ZnAlAsS (space group R3m) was studied in WC, where its volume equals 21.5 Å³ per atom.

germanium monoxide (GeO) (space group Pca2_1) was studied in DFT-LDA, where its volume equals 14.6 Å³ per atom.

Mg2Cd2Hg2TeS5 (space group C2) (-1.5% uniaxial strain along [010]) was studied in MACE-MPA-0 (machine-learned potential), where its volume equals 27.2 Å³ per atom.

CaAuAl (space group P-62m) was studied in PET-MAD-S 1.6 (machine-learned potential), where its volume equals 21.5 Å³ per atom.

CdSi (space group Cmcm) was studied in PET-MAD-S 1.6 (machine-learned potential), where its volume equals 22.2 Å³ per atom.

V2CrW3Pt6 (space group C2/m) was studied in HSE (remark: not the ground state; doubtful), where its volume equals 14.7 Å³ per atom.

Within HSE, BaCuBSe3 (space group C2/m) (at 2 GPa) is found to have a volume of 23.7 Å³ per atom.

Within PET-OMAD-S (machine-learned potential), Cu2In (space group R3m) is found to have a volume of 15.2 Å³ per atom.